{"compound": "c-Si", "system": "substitutional gallium atom neighboring a substitutional carbon atom, lowest-energy structure taken separately for each charge", "method": "HSE06", "change in defect formation energy at -1.5% volumetric strain under hydrostatic deformation, charge state -1, Fermi level at the VBM [meV]": -203, "change in defect formation energy at +1.5% volumetric strain under hydrostatic deformation, charge state -1, Fermi level at the VBM [meV]": 193, "strain-induced change in formation energy of the defect in charge state -1 with the Fermi level at the valence band maximum, most favourable orientation, (001) biaxial strain of -2% [meV]": -445, "strain-induced change in formation energy of the defect in charge state -1 with the Fermi level at the valence band maximum, most favourable orientation, (001) biaxial strain of +2% [meV]": 148, "formation enthalpy change of the defect in charge state -1 with uniaxial loading along [110] to -1% strain, preferred orientation, Fermi energy at the valence-band edge [meV]": -158, "formation enthalpy change of the defect in charge state -1 with uniaxial loading along [110] to +1% strain, preferred orientation, Fermi energy at the valence-band edge [meV]": 32}
{"compound": "zincblende GaAs", "space_group": "F4̄3m", "system": "lithium at an interstitial site, lowest-energy structure taken separately for each charge", "method": "HSE06", "change in defect formation energy at -1.5% volumetric strain under hydrostatic deformation, charge state +1, Fermi level at the VBM [meV]": 62, "change in defect formation energy at +1.5% volumetric strain under hydrostatic deformation, charge state +1, Fermi level at the VBM [meV]": -59, "ΔE_form (-2% biaxial strain, (001) plane, q = +1, EF at VBM) [meV]": 181, "ΔE_form (+2% biaxial strain, (001) plane, q = +1, EF at VBM) [meV]": 51, "change in defect formation energy at -1% strain under uniaxial stress along [110], charge state +1, Fermi level at the VBM [meV]": 83, "change in defect formation energy at +1% strain under uniaxial stress along [110], charge state +1, Fermi level at the VBM [meV]": 12}
{"compound": "monoclinic ZrO₂", "space_group": "P2₁/c", "system": "carbon at the oxygen position neighboring carbon at the oxygen position, lowest-energy structure taken separately for each charge", "method": "HSE06", "remark": "not checked against measurements", "change in defect formation energy at -1.5% volumetric strain under hydrostatic deformation, charge state 0 [meV]": 154, "change in defect formation energy at +1.5% volumetric strain under hydrostatic deformation, charge state 0 [meV]": -170, "change in defect formation energy at -2% biaxial strain in the (001) plane for charge state 0 [meV]": 36, "change in defect formation energy at +2% biaxial strain in the (001) plane for charge state 0 [meV]": -133, "change in defect formation energy at -1% strain under uniaxial stress along [100], charge state 0 [meV]": -17, "change in defect formation energy at +1% strain under uniaxial stress along [100], charge state 0 [meV]": 14}
{"compound": "baddeleyite-type HfO₂", "system": "silicon at the hafnium position neighboring nitrogen at the oxygen position, lowest-energy structure taken separately for each charge", "method": "HSE06", "remark": "not checked against measurements", "change in defect formation energy at -1.5% volumetric strain under hydrostatic deformation, charge state +3, Fermi level at the VBM [meV]": -52, "change in defect formation energy at +1.5% volumetric strain under hydrostatic deformation, charge state +3, Fermi level at the VBM [meV]": 3, "ΔE_form (-2% biaxial strain, (001) plane, q = +3, EF at VBM) [meV]": -91, "ΔE_form (+2% biaxial strain, (001) plane, q = +3, EF at VBM) [meV]": -168, "change in defect formation energy at -1% strain under uniaxial stress along [100], charge state +3, Fermi level at the VBM [meV]": -3, "change in defect formation energy at +1% strain under uniaxial stress along [100], charge state +3, Fermi level at the VBM [meV]": -13}
{"compound": "BN", "space_group": "F4̄3m", "system": "iron at the boron position, lowest-energy structure taken separately for each charge", "method": "HSE06", "remark": "not checked against measurements", "change in defect formation energy at -1.5% volumetric strain under hydrostatic deformation, charge state +1, Fermi level at the VBM [meV]": 289, "change in defect formation energy at +1.5% volumetric strain under hydrostatic deformation, charge state +1, Fermi level at the VBM [meV]": -280, "ΔE_form (-2% biaxial strain, (001) plane, q = +1, EF at VBM) [meV]": 705, "ΔE_form (+2% biaxial strain, (001) plane, q = +1, EF at VBM) [meV]": -399, "change in defect formation energy at -1% strain under uniaxial stress along [110], charge state +1, Fermi level at the VBM [meV]": 202, "change in defect formation energy at +1% strain under uniaxial stress along [110], charge state +1, Fermi level at the VBM [meV]": -102}
{"compound": "Mo", "space_group": "Im3̄m", "system": "substitutional indium atom", "method": "PBEsol", "remark": "this method missed its lab check", "formation energy relative to the unstrained crystal at -1.5% hydrostatic volume strain [meV]": 96, "formation energy relative to the unstrained crystal at +1.5% hydrostatic volume strain [meV]": -98, "change in defect formation energy at -2% biaxial strain in the (110) plane [meV]": 145, "change in defect formation energy at +2% biaxial strain in the (110) plane [meV]": -139, "formation energy change ΔE_form (uniaxial stress ∥ [100], -1% strain) [meV]": 27, "formation energy change ΔE_form (uniaxial stress ∥ [100], +1% strain) [meV]": -36}
{"compound": "alpha-Al₂O₃", "system": "silicon at the aluminum position, lowest-energy structure taken separately for each charge", "method": "HSE06", "remark": "not checked against measurements", "change in defect formation energy at -1.5% volumetric strain under hydrostatic deformation, charge state +1, Fermi level at the VBM [meV]": -61, "change in defect formation energy at +1.5% volumetric strain under hydrostatic deformation, charge state +1, Fermi level at the VBM [meV]": 60, "ΔE_form (-2% biaxial strain, (001) plane, q = +1, EF at VBM) [meV]": -82, "ΔE_form (+2% biaxial strain, (001) plane, q = +1, EF at VBM) [meV]": 294, "change in defect formation energy at -1% strain under uniaxial stress along [100], charge state +1, Fermi level at the VBM [meV]": -13, "change in defect formation energy at +1% strain under uniaxial stress along [100], charge state +1, Fermi level at the VBM [meV]": 52}
{"compound": "α-quartz SiO₂", "system": "magnesium at the silicon position, lowest-energy structure taken separately for each charge", "method": "HSE06", "remark": "the supercell may bias an open shell's anisotropy; not checked against measurements", "change in defect formation energy at -1.5% volumetric strain under hydrostatic deformation, charge state -1, Fermi level at the VBM [meV]": 47, "change in defect formation energy at +1.5% volumetric strain under hydrostatic deformation, charge state -1, Fermi level at the VBM [meV]": -49, "ΔE_form (-2% biaxial strain, (001) plane, q = -1, EF at VBM) [meV]": 159, "ΔE_form (+2% biaxial strain, (001) plane, q = -1, EF at VBM) [meV]": -177, "formation enthalpy change of the defect in charge state -1 with uniaxial loading along [100] to -1% strain, preferred orientation, Fermi energy at the valence-band edge [meV]": 3, "formation enthalpy change of the defect in charge state -1 with uniaxial loading along [100] to +1% strain, preferred orientation, Fermi energy at the valence-band edge [meV]": -71}
{"compound": "Al", "space_group": "Fm-3m", "system": "Sn on Al's site", "method": "PBEsol", "remark": "this method missed its lab check", "formation energy relative to the unstrained crystal at -1.5% hydrostatic volume strain [meV]": 87, "formation energy relative to the unstrained crystal at +1.5% hydrostatic volume strain [meV]": -84, "change in defect formation energy at -2% biaxial strain in the (111) plane [meV]": 131, "change in defect formation energy at +2% biaxial strain in the (111) plane [meV]": -124, "formation energy change ΔE_form (uniaxial stress ∥ [100], -1% strain) [meV]": 17, "formation energy change ΔE_form (uniaxial stress ∥ [100], +1% strain) [meV]": -17}
{"compound": "wurtzite GaN", "space_group": "P6₃mc", "system": "hydrogen at an interstitial site neighboring silicon at the gallium position, lowest-energy structure taken separately for each charge", "method": "HSE06", "remark": "not checked against measurements", "change in defect formation energy at -1.5% volumetric strain under hydrostatic deformation, charge state 0 [meV]": -52, "change in defect formation energy at +1.5% volumetric strain under hydrostatic deformation, charge state 0 [meV]": 50, "change in defect formation energy at -2% biaxial strain in the (001) plane for charge state 0 [meV]": -178, "change in defect formation energy at +2% biaxial strain in the (001) plane for charge state 0 [meV]": 156, "formation enthalpy change of the defect in charge state 0 with uniaxial loading along [100] to -1% strain, preferred orientation [meV]": -38, "formation enthalpy change of the defect in charge state 0 with uniaxial loading along [100] to +1% strain, preferred orientation [meV]": 10}
{"compound": "Ge-I", "system": "copper at an interstitial site, lowest-energy structure taken separately for each charge", "method": "HSE06", "change in defect formation energy at -1.5% volumetric strain under hydrostatic deformation, charge state +1, Fermi level at the VBM [meV]": 65, "change in defect formation energy at +1.5% volumetric strain under hydrostatic deformation, charge state +1, Fermi level at the VBM [meV]": -61, "ΔE_form (-2% biaxial strain, (001) plane, q = +1, EF at VBM) [meV]": 210, "ΔE_form (+2% biaxial strain, (001) plane, q = +1, EF at VBM) [meV]": 66, "change in defect formation energy at -1% strain under uniaxial stress along [110], charge state +1, Fermi level at the VBM [meV]": 94, "change in defect formation energy at +1% strain under uniaxial stress along [110], charge state +1, Fermi level at the VBM [meV]": 16}
{"compound": "zinc-blende AlAs", "space_group": "F-43m", "system": "C on As's site next to interstitial H, in its lowest form at each charge", "method": "HSE06", "remark": "not checked against measurements", "change in defect formation energy at -1.5% volumetric strain under hydrostatic deformation, charge state -2, Fermi level at the VBM [meV]": -185, "change in defect formation energy at +1.5% volumetric strain under hydrostatic deformation, charge state -2, Fermi level at the VBM [meV]": 176, "strain-induced change in formation energy of the defect in charge state -2 with the Fermi level at the valence band maximum, most favourable orientation, (001) biaxial strain of -2% [meV]": -422, "strain-induced change in formation energy of the defect in charge state -2 with the Fermi level at the valence band maximum, most favourable orientation, (001) biaxial strain of +2% [meV]": -37, "formation enthalpy change of the defect in charge state -2 with uniaxial loading along [110] to -1% strain, preferred orientation, Fermi energy at the valence-band edge [meV]": -189, "formation enthalpy change of the defect in charge state -2 with uniaxial loading along [110] to +1% strain, preferred orientation, Fermi energy at the valence-band edge [meV]": -12}